DFT results

formula & symmetry & theory & remark & energy of mixing ΔE_mix (reference states: Pb3Sn2S3Se2 and Pb3Sn2S3Te2, both in space group R3m) [meV/atom] \\
\hline
Pb6Sn4S6Te3Se & Cm & HSE06 hybrid DFT & doubtful: it includes the strain energy of another functional's geometry & 2.812 \\